[r2SCAN+rVV10 with HSE06 band edges] CaBr₂(100)/hexagonal MoS₂(0001) junction: valence-band offset (CaBr₂ minus MoS₂) = -2.66 eV, conduction-band offset (CaBr₂ minus MoS₂) = 1.77 eV